r2SCAN+rVV10 gives the band of the antisymmetric C-H stretch of CH3 bonded to Si (6 modes per cell) at the reacting site after the step O-H* + SiMe3(NMe2) → O-SiMe3* + HNMe2 on hydroxylated monoclinic ZrO2(001), with 7.5 bridging OH per nm² (1.1 nm² cell) (remark: not checked against measurements; the product may have lower forms) an infrared intensity (per cell, field normal to the surface) of 23 km/mol.
HSE06 hybrid DFT predicts that Zr on Y's site next to interstitial O in cubic Y2O3 in Ia-3 (charge 0, spin 1/2, on the Y site with 6 O at a mean 2.28 Å, about C1 symmetry, nucleus: O with 1 Zr at 2.12 Å, 1 O at 2.17 Å and 3 Y at 2.30 to 2.52 Å, part of the defect and with the most spin) (remark: this charge is never the stable one) has a principal ¹⁷O hyperfine value (smallest in size) of 41.0 MHz, a principal ¹⁷O hyperfine value (middle in size) of 41.8 MHz, a principal ¹⁷O hyperfine value (largest in size) of -244 MHz and a core-polarization part of the isotropic ¹⁷O hyperfine coupling of 81.8 MHz.
DD-PBE0 + transition-state theory with r2SCAN prefactors gives an interstitial H2 molecule in amorphous In-Zn oxide (In:Zn = 1:3) (mean over sites beside voids) (remark: a learned potential made the glass; not checked against measurements) a log10 of the lowest-barrier hop's rate per second (charge 0, H2 moves to another place, at 100 °C) of 0.5.
RPBE gives an isolated Pt adatom at the A-type step (square microfacet) of Co(0001) (remark: the same calculation in r2SCAN+rVV10 missed its lab check on barriers) a hopping barrier on the upper terrace of 0.161 eV, a hopping barrier along the step's foot of 0.525 eV, a barrier for descending the step by a hop, from its upper edge of 0.680 eV, a Ehrlich-Schwoebel barrier by a hop (descent saddle less terrace saddle) of 0.327 eV and a Ehrlich-Schwoebel barrier by exchange (descent saddle less terrace saddle) of -0.049 eV.
ωB97M-V/SMD//B3LYP-D4 gives the aqueous cleavage of the Hf-N bond of Hf(NH2)3-NHHf(NH2)3 (a cluster model of a nitrogen-rich nitride of Hf) by HF2⁻ (3 further explicit waters, etchant at 1 mol/L, a path on which the metal first binds the new group) (remark: this method missed its lab check; the metal has fewer neighbors than in many solids, so may react far more easily than its film; the metal may hold too few waters; ωB97M-V's barriers on metals are below measured ones; forms with a further bridge, which can be much lower, were left out) a continuum solvation part of the Gibbs energy barrier at 25 °C of -16.7 kJ/mol, a thermal enthalpy part of the Gibbs energy barrier at 25 °C of -1.3 kJ/mol and an entropic (-TΔS) part of the Gibbs energy barrier at 25 °C of 2.6 kJ/mol.
r2SCAN meta-GGA gives Y on Hf's site next to Y on Hf's site in HfSiO4 in I41/amd (in its lowest form at each charge) (remark: the pair may not be bound; not checked against measurements) a relaxation volume (charge -2, Fermi level at the valence band top) of 19.0 Å³, a relaxation volume (charge -2, Fermi level at the conduction band bottom) of 11.0 Å³, a slope of the formation energy with tensile biaxial strain in the (001) plane (charge -2, Fermi level at the valence band top) of -362 meV/%, a slope of the formation energy with tensile strain under uniaxial stress along [100] (charge -2, Fermi level at the valence band top, minimum over orientations) of -173 meV/% and a slope of the formation energy with tensile strain under uniaxial stress along [100] (charge -2, Fermi level at the valence band top, maximum over orientations) of -171 meV/%.
G0W0@ωB97X-D3(BJ)//ωB97X-D3(BJ) predicts that gaseous Si(CF3)F (name: fluoro(trifluoromethyl)silicon) has a binding energy of occupied level 1 (counted from the highest, with levels of like energy grouped) of 10.5 eV, a binding energy of occupied level 2 (counted from the highest, with levels of like energy grouped) of 14.1 eV, a binding energy of occupied level 3 (counted from the highest, with levels of like energy grouped) of 15.2 eV, a binding energy of occupied level 4 (counted from the highest, with levels of like energy grouped) of 15.8 eV, a binding energy of occupied level 5 (counted from the highest, with levels of like energy grouped) of 16.8 eV and a binding energy of occupied level 6 (counted from the highest, with levels of like energy grouped) of 18.7 eV.
r2SCAN+rVV10 gives the reaction Ti-O + HCl → Ti-Cl + H-O of one molecule with one Ti-O bond in TiO2 in the amorphous state (at one 1.92 Å bond picked for a low transition state, with the attacked Ti bonded to 5 O, and the leaving O to 3 Ti at angles of 101° and 131° to the bond) (remark: this method missed its lab check on reaction energies; a learned potential made the glass; other bonds change too; the search is unsure in glasses with a metal; the attacked bond doesn't fully break) a reaction energy (from the free gas and the empty glass, negative if favourable) of -0.02 eV.
HSE06 hybrid DFT gives an O vacancy with one H 3.0 Å away (charge 0; as H on metal; the missing O was bonded to 3 Ga; the metals nearest to the vacant site are Ga at 1.6 Å, Ga at 1.8 Å, Ga at 2.2 Å, Ga at 3.5 Å and Ga at 3.5 Å) in amorphous indium gallium oxide with an atomic In:Ga ratio of 1:5 (remark: not checked against measurements; a learned potential made the glass) an energy relative to the mean of the two neighbouring charge states (positive if this form is never stable) of 0.90 eV.
r2SCAN ΔSCF gives a Zn atom (neighbours O at 1.93, 1.94 and 2.00 Å; H at 1.69 Å; nearest metal Ga at 2.90 Å; 1.69 Å from the defect) at interstitial H (charge -1; as H on metal; nearest metals Zn at 1.7 Å, Ga at 1.8 Å, Ga at 2.7 Å, Zn at 2.8 Å and Zn at 3.0 Å) in amorphous Ga-Zn oxide (Ga:Zn = 1:2) (remark: not checked against measurements; a learned potential made the glass; usually not the lowest form at this charge; includes a lasting rearrangement of the glass; without the cell's charged background, about 0.2 eV higher per unit of positive charge) a core-level Zn 2p binding-energy shift (relative to its element's mean in the defect-free film) of 0.00 eV.
rev-vdW-DF2 predicts that the band of the Hf-Cl stretch of Cl bonded to Hf (mixed with the La-O stretch of O bonded to Hf and two La; one mode per cell) at the reacting site after the step HfCl4 → HfCl3* + Cl* on bare hexagonal La2O3(0001) (1.2 nm² cell) (remark: such values missed their lab check in r2SCAN+rVV10; other bonds also changed, which the equation doesn't show; the product may have lower forms) has a harmonic wavenumber of 358 cm-1.
r2SCAN+rVV10 predicts that the ligand transfer F* + AlCl(CH3)2 → Cl* + AlF(CH3)2, which hands Cl to a top Ni atom (originally bonded to 5 F) on (110) facet of NiF2 (1.20 nm² cell) (remark: not checked against measurements; the ligand ends on another atom) has a reaction energy (from the most strongly bound state found to the separated products) of 2.33 eV.